DFT results

Task: estimate the r2SCAN result for MoMn2C2 (molybdenum manganese carbide) (Cmcm).
Answer: net spin moment 1.13 Bohr magnetons per atom

Task: estimate the HSE06 result for Fe3ScO6 (iron scandium oxide) (R-3).
Answer: net spin moment 0.00 Bohr magnetons per atom

Task: estimate the r2SCAN+rVV10 result for Al2SnAs2 (P3).
Answer: net spin moment 0.00 Bohr magnetons per atom

Task: estimate the r2SCAN+rVV10 result for NiP2Se7 (C2).
Answer: net spin moment 0.00 Bohr magnetons per atom

Q: What does r2SCAN give for Sc2Co2Pd2CdIn (P4mm)?
A: The net spin moment is 0.00 Bohr magnetons per atom.

Q: What does r2SCAN give for Zr6AlGe (zirconium aluminum germanide) (Cm) (remark: the magnetic order is undecided)?
A: The net spin moment is 0.01 Bohr magnetons per atom.

Q: What does HSE06 give for KLiLa5MoTc4O18 (P2_1)?
A: The net spin moment is 0.00 Bohr magnetons per atom.

Task: estimate the r2SCAN result for Fe8AsS7 (P4mm).
Answer: net spin moment 0.00 Bohr magnetons per atom

Q: What does r2SCAN give for Fe8AlGe2Si8 (P4/mmm)?
A: The net spin moment is 0.00 Bohr magnetons per atom.

Task: estimate the r2SCAN+rVV10 result for Ti2MnNiGe2 (Pmn21).
Answer: net spin moment 0.00 Bohr magnetons per atom

Q: What does r2SCAN+rVV10 give for Cu3ZnTe4 (copper zinc telluride) (Cm)?
A: The net spin moment is 0.00 Bohr magnetons per atom.

Q: What does r2SCAN+U give for In2CrO3 (P-3) (remark: the magnetic order is undecided)?
A: The net spin moment is 0.50 Bohr magnetons per atom.

Q: What does r2SCAN+rVV10 give for Co5SiP2 (P4/nmm)?
A: The net spin moment is 0.00 Bohr magnetons per atom.

Task: estimate the r2SCAN+rVV10 result for Ge2TaSe4 (P3m1) (remark: the magnetic order is undecided).
Answer: net spin moment 0.09 Bohr magnetons per atom

Task: estimate the r2SCAN+rVV10 result for La2CoTiS5 (lanthanum cobalt titanium sulfide) (Pnnm).
Answer: net spin moment 0.00 Bohr magnetons per atom

Q: What does r2SCAN+rVV10 give for Au2SbSe3 (Cm)?
A: The net spin moment is 0.00 Bohr magnetons per atom.

Task: estimate the r2SCAN result for the V-Fe-Sn compound V3Fe3Sn4 (Cm) (remark: the magnetic order is undecided).
Answer: net spin moment 0.28 Bohr magnetons per atom

Q: What does r2SCAN give for Sr3ZrSe5 (strontium zirconium selenide) (P2_1/c)?
A: The net spin moment is 0.00 Bohr magnetons per atom.

Task: estimate the r2SCAN+rVV10 result for Mg2Fe2Se5 (magnesium iron selenide) (Pmmn).
Answer: net spin moment 0.00 Bohr magnetons per atom

Task: estimate the r2SCAN result for La3Si3Sb (C2/m).
Answer: net spin moment 0.00 Bohr magnetons per atom

Task: estimate the r2SCAN result for beta-tungsten silicide.
Answer: net spin moment 0.00 Bohr magnetons per atom

Task: estimate the r2SCAN result for the W-Sn compound W3Sn2 (Pmmn).
Answer: net spin moment 0.00 Bohr magnetons per atom

Q: What does r2SCAN give for Ca3Ga3As4 (calcium gallium arsenide) (P-3m1)?
A: The net spin moment is 0.00 Bohr magnetons per atom.

Q: What does r2SCAN+U give for Y2NiSiO6 (I-42d) (remark: the magnetic order is undecided)?
A: The net spin moment is 0.00 Bohr magnetons per atom.